Computed values

Formula & Symmetry & Functional & Formation enthalpy [eV atom⁻¹] \\
\hline
magnesium manganese scandium nitride (Mg3MnScN4) & P2/c, #13 & HSE06 hybrid DFT & -0.90 \\